Task: estimate the r2SCAN+D4 result for ordered MgSe0.4Te0.6 (I-4m2).
Answer: static dielectric constant κ 7.1

Q: What does PBEsol+DMFT give for CrWSi4 (F222)?
A: The largest long-lived d-shell local moment in the paramagnetic state is 0.106 μB, the largest instantaneous d-shell moment m_inst is 1.860 μB and the quasi-particle mass in units of the bare band mass is 1.129.

Q: What does GFN1-xTB (tight binding) give for AlB4N3P2 (R3m) (-3% (0001) biaxial strain, out-of-plane dimension fixed)?
A: The theoretical bandgap is 0.19 eV.

Task: estimate the HSE03 result for PdInSn intermetallic (F-43m) (remark: without LO-TO splitting).
Answer: ω_max(Γ) 144 cm-1

Task: estimate the r²SCAN result for the zinc niobium fluoride ZnNbF6 (P312).
Answer: cell length a 4.958 Å, c 4.796 Å, theoretical density 4.428 g/cm³ and mean distance to the closest neighbouring atom 1.990 Å

Task: estimate the HSE result for TiPdNiIn (F-43m).
Answer: lowest zone-centre optic mode frequency (negative when imaginary) 80.59 cm-1

Task: estimate the HSE result for ordered Cd0.75Hg0.25Te (R3m).
Answer: theoretical bandgap 0.91 eV
Experiment gives Cd0.75Hg0.25Te (alloy, F-43m) an optical gap of 1.03 eV (film, electrodeposited, annealed at 300 C, optical absorption).

Task: estimate the PBEsol+SOC result for Na2TeBr6 (Fm-3m).
Answer: directional harmonic mean hole mass ⟨1/m_h*⟩⁻¹ 1.410 m0

Task: estimate the HISS result for Na4Ni5Pd (Cm).
Answer: average DOS within approximately ±0.4 eV of the Fermi level 0.259 states/eV per atom, spin polarisation near the Fermi level -7.73 % and largest atomic spin magnetic moment 1.036 μB

Q: What does BLYP give for Ta3W (P4/mmm)?
A: The volume per atom is 18.1 A^3/atom.

Q: What does rVV10 give for PoTeSe4 (P2/m) (applied [100]–[010] shear of +1.8%) (remark: without LO-TO splitting)?
A: The ω_max(Γ) is 195 cm-1.

Q: What does PET-OMAD-S+D3(BJ) (machine-learned potential) give for the zinc indium tin nitride ZnIn2SnN4 (I-4) (remark: without LO-TO splitting)?
A: The ω_max(Γ) is 619 cm-1.

Q: What does GGA-PBEsol give for Lu2ScZrP4 (P2/m)?
A: The Debye temperature from elastic constants is 418.2 K.

Q: What does GGA-PBEsol give for LaPtIn3 intermetallic (I4mm) (+1% (001) biaxial strain)?
A: The volume per atom is 24.2 A^3/atom.

Q: What does r²SCAN give for the hafnium tin platinum sulfide HfSnPtS6 (P312) (remark: doubtful)?
A: The directional harmonic mean hole mass ⟨1/m_h*⟩⁻¹ is 1.117 m0.

Q: What does r²SCAN give for LuScAu2O6 (P2/m) (+3% biaxial strain in the (100) plane)?
A: The cell length a is 6.363 Å, the unit-cell edge length b is 3.325 Å, the c is 6.800 Å, the theoretical density is 8.401 g/cm³, the mean distance to the closest neighbouring atom is 2.048 Å and the min. O–1NN distance is 1.968 Å.